{"compound": "LaY₃N₄", "space_group": "Pm3̄m, No. 221", "method": "HSEsol", "remark": "doubtful: it includes the strain energy of another functional's geometry", "formation energy referenced to the Fm3̄m phases of LaN and YN [meV atom⁻¹]": 79.72}